DFT results

tetragonal FeCuK2Cl6 (P4/mmm, no. 123) / GGA-PBEsol / density of states within about 0.2 eV of the Fermi level 0.497 states/eV per atom / spin polarisation near the Fermi level -52.27 % / largest spin moment on one atom 3.683 μB
HfZr3 (P63/mmc), +1.6% biaxial strain in the (0001) plane, other dimensions held / BLYP / density of states within about 0.2 eV of the Fermi level 0.952 states/eV per atom
rhombohedral Ni3PtGe4 (R3, no. 146) / r²SCAN / density of states within about 0.2 eV of the Fermi level 0.371 states/eV per atom
C49 zirconium disilicide / r2SCAN+rVV10 / density of states within about 0.2 eV of the Fermi level 0.221 states/eV per atom